We ran LDA on an antimony-on-tellurium substitution (site 3 of 4) in beta-MoTe2 (1 in 16) (remark: doubtful: it includes the strain energy of another functional's geometry) and found that its energy of substitution is 0.67 eV.